Calculations on amorphous Sb33Ge14Se53 with r2SCAN with HSE06's shift (remark: a learned potential made the glass; this method failed a lab check: Tauc gap, between like materials) yield a calculated Tauc bandgap E_g of 1.05 eV. With r2SCAN with HSE06's shift, we obtain for amorphous As31Se59Te10 (remark: a learned potential made the glass; this method failed a lab check: Tauc gap, between like materials) a calculated Tauc bandgap E_g of 1.38 eV. Calculations on amorphous 51.8Al2O3–30Y2O3–18.2HfO2 (mol%) with r2SCAN with HSE06's shift (remark: a learned potential made the glass) yield a calculated Tauc bandgap E_g of 5.91 eV and a RI at 633 nm of 1.827. With r2SCAN with HSE06's shift, we obtain for amorphous 94SiO2–6ZnO (mol%) (remark: a learned potential made the glass) a calculated Tauc bandgap E_g of 6.80 eV and a RI at 633 nm of 1.479.